Simulation summary

- monoclinic BiSb5Se2Te7 in Cm, No. 8, free-standing 2D crystal, 2-layer slab: r²SCAN+D3(BJ) average nearest-neighbor distance 2.958 Å, height difference Δz between the highest and lowest atoms 17.80 Å, mean layer spacing 10.31 Å
- rhombohedral KBiS2 (11-20) in R-3m, No. 166, 4.2 Å thick: r2SCAN average nearest-neighbor distance 2.677 Å, height difference between the highest and lowest nuclei in the film 2.372 Å, minimum atomic pair distance r_min 2.523 Å
- monoclinic SiC (010) in Cm, No. 8, 8.4 Å thick: PBE average nearest-neighbor distance 1.720 Å, height difference between the highest and lowest nuclei in the film 7.660 Å, minimum atomic pair distance r_min 1.402 Å
- hcp Cu (0001), 10.3 Å thick: PBEsol average nearest-neighbor distance 2.517 Å, height difference between the highest and lowest nuclei in the film 8.221 Å, minimum atomic pair distance r_min 2.516 Å
- CaSi, (001) film, about 8 Å thick, with Ba for the outermost Ca: PBEsol average nearest-neighbor distance 2.728 Å, height difference Δz between the highest and lowest atoms 6.994 Å, first-neighbor distance from a substitutional site to the film's host atoms 3.196 Å
- hexagonal ZrNbN2 (11-20) in P-6m2, No. 187, 4.6 Å thick: PBEsol average nearest-neighbor distance 2.035 Å, height difference between the highest and lowest nuclei in the film 2.972 Å, minimum atomic pair distance r_min 1.973 Å
- rhombohedral BaPb3 (0001) in R-3m, No. 166, 14.3 Å thick: PBEsol average nearest-neighbor distance 3.365 Å, height difference between the highest and lowest nuclei in the film 11.24 Å, minimum atomic pair distance r_min 3.211 Å
- BaMg2Tl in Fm-3m, (110) surface, 5.4 Å film: PBEsol average nearest-neighbor distance 3.179 Å, height difference between the highest and lowest nuclei in the film 4.578 Å, minimum atomic pair distance r_min 3.040 Å